With optB88-vdW//r2SCAN+rVV10, we obtain for the reaction [C4H9N]H* + Ru(EtCp)2 → [C4H9N]Ru(EtCp)* + EtCpH (Ru(EtCp)2 = bis(ethylcyclopentadienyl)ruthenium) at a full inhibitor layer of butylamine (bound by BuNH2 → C4H10N* + ½ H2; 2.5 per nm²) on clean Ru(0001) (1.57 nm² cell) (remark: not checked against measurements) a ΔE_rxn (separated reactants → adsorbed products) of 0.88 eV.
Calculations on the protolytic elimination of H2 from SiH2I2 + N2H4 to form SiHI2NHNH2 in the gas phase with transition-state theory with Eckart tunneling on ωB97M-V//ωB97X-D3(BJ) (remark: this method missed its lab check on rates) yield a log10(k∞/cm³ molecule⁻¹ s⁻¹) at 100 °C of -31.7, a log10(k∞/cm³ molecule⁻¹ s⁻¹) at 200 °C of -28.3, a log10(k∞/cm³ molecule⁻¹ s⁻¹) at 300 °C of -25.9 and a log10(k∞/cm³ molecule⁻¹ s⁻¹) at 400 °C of -24.1.
With r2SCAN+rVV10, we obtain for a free-standing (110) slab of tetragonal (P42/nmc) Hf0.5Zr0.5O2 with 6 cation layers (indexed on a 3.6 × 3.6 × 5.2 Å cell, Hf and Zr in alternate planes, bare) (remark: not checked against measurements; it may have no barrier to the lower form; only metastable) a cation layer 1 effective coordination number (layers numbered from the surface, mean of top and bottom) of 4.9, a cation layer 2 effective coordination number (layers numbered from the surface, mean of top and bottom) of 6.3 and a cation layer 3 effective coordination number (layers numbered from the surface, mean of top and bottom) of 6.6.
Calculations on YAg2 (No. 139) (r2SCAN structure) with LAK + Boltzmann transport with a constant mean free path (remark: not checked against measurements) yield an orbital magnetoresistance with the field perpendicular to the current (three-axis average, field × mean free path = 100 T nm) of 0.57 %, an orbital magnetoresistance with the field perpendicular to the current (three-axis average, field × mean free path = 1000 T nm) of 23 %, a longitudinal orbital magnetoresistance Δρ/ρ at Bℓ = 100 T nm, averaged over three axes of 0.28 % and a longitudinal orbital magnetoresistance Δρ/ρ at Bℓ = 1000 T nm, averaged over three axes of 13 %.
With PBEsol, we obtain for MgCu2 (No. 227) (remark: not checked against measurements) a squared intraband plasma frequency in energy units, ħ²ω_p² of 56.2 eV².
Calculations on Y6Pt13Ga4 (Im-3m) (r2SCAN structure) with LAK yield a ⟨vF⟩ of 4.63 ×10⁵ m/s.
With PBE0-D3(BJ) on r2SCAN+rVV10 geometries, we obtain for one NH3 molecule in organosilicate glass (SiCOH) with CH2 as a quarter of its bridges (modelled as Si32C16O48H32) (at one cell's lowest site, centred 2.08 Å from the nearest atom of the undisturbed glass, closest contact H to H 2.28 Å) (remark: not checked against measurements; the glass is a bond-switching model) an incorporation energy relative to the isolated gas species (negative if bound) of -0.44 eV.
With r2SCAN+rVV10, we obtain for a C atom (bonded to O and Co; C-O 1.14 Å, C-Co 1.75 Å) of intact adsorbed Co(CO)3(NO) on clean CoSi2(111) with the surface stacking sequence Si/Co/Si (coverage 0.91 per nm²) (remark: at best metastable, as a reacted form is lower) a height above the topmost non-hydrogen atom of the adsorbate-free surface of 2.4 Å.
Calculations on the surface reaction Al(CH3)Br2_ads → AlBr2_ads + CH3_ads over W(110) with r2SCAN+rVV10//rev-vdW-DF2 (remark: the same calculation in rev-vdW-DF2 missed its lab check; only an estimate, as no saddle converged; a reactant or product has no intact minimum) yield an apparent activation energy relative to the gas-phase reactant of -0.84 eV.
With HSE06, we obtain for Se-site Si (Si(Se)) in hexagonal cadmium selenide (with the pure elements as reservoirs) (remark: not checked against measurements) a formation energy in the -1 charge state with the Fermi level at the valence band maximum of 5.54 eV.
With r2SCAN + transition-state theory with r2SCAN vibrations, we obtain for Hf2Si (I4/mcm) (0.2 at.% excess Hf) (remark: this method missed its lab check on diffusion in compounds; a lower path may exist) an activation energy for net-transport (non-tracer) diffusion of Hf along the c axis at 300 °C of 2.57 eV, a log₁₀ of the c-axis Hf diffusivity for net mass transport (not the tracer diffusivity) in cm²/s at 100 °C of -38.1, a log₁₀ of the c-axis Hf diffusivity for net mass transport (not the tracer diffusivity) in cm²/s at 300 °C of -26.0, a log₁₀ of the c-axis Hf diffusivity for net mass transport (not the tracer diffusivity) in cm²/s at 400 °C of -22.6, an Arrhenius pre-exponential term for net Hf transport diffusivity along [001], not tracer diffusivity of 0.0004 cm²/s and an activation volume of the non-tracer, net-transport diffusivity of Hf in the [001] direction of 0.32 atomic volumes.
With r2SCAN, we obtain for an extra Ru atom in amorphous Ti47N33O20 (relaxed from the largest voids, mean over sites) (remark: this method missed its lab check; a learned potential made the glass; single hops understate the barrier to diffusion) an Em of the easiest single hop of 1.27 eV and a dissolution energy at the saddle point of the lowest-barrier hop, relative to bulk Ru of 2.87 eV.
Calculations on Na interstitial in a-Ga2O3 (charge +1, Fermi level at mid-gap, mean over cells' lowest sites) with PBEsol on r2SCAN geometries (remark: not checked against measurements; a learned potential made the glass) yield a heat of solution relative to bulk Na of -2.98 eV and an insertion energy relative to an isolated Na atom of -4.13 eV.
Calculations on the reaction Ta(CH3)Br4* + H* → TaBr4* + CH4* on Al-terminated Al3Ta(110) with r2SCAN+rVV10//rev-vdW-DF2 (remark: the same calculation in rev-vdW-DF2 missed its lab check; a lower minimum lies just before the saddle) yield an energy barrier measured from the isolated adsorbed reactants of 0.60 eV.
With r2SCAN+rVV10//rev-vdW-DF2, we obtain for CFO on the (111) surface of iridium (remark: the same calculation in rev-vdW-DF2 missed its lab check) a formation energy ΔEf with respect to gaseous H2O, CH4, HF and H2 of 1.48 eV.
Calculations on the reaction GeH4(g) + Cl* → GeH3* + HCl(g) (exchange with a surface group; the two bonds swap partners) at a surface Ge atom next to Ge on Cl-covered Si(001)-2×1 (2.36 nm² cell) with transition-state theory on RPBE//r2SCAN+rVV10 (remark: not checked against measurements) yield a log10 r (r in s⁻¹ per free site), from the gas phase at 1 Torr and 400 °C of -14.1, a log10 r (r in s⁻¹ per free site), from the gas phase at 1 Torr and 600 °C of -10.1, a log10 r (r in s⁻¹ per free site), from the gas phase at 1 Torr and 800 °C of -7.6 and a log10 r (r in s⁻¹ per free site), from the gas phase at 1 Torr and 1000 °C of -5.8.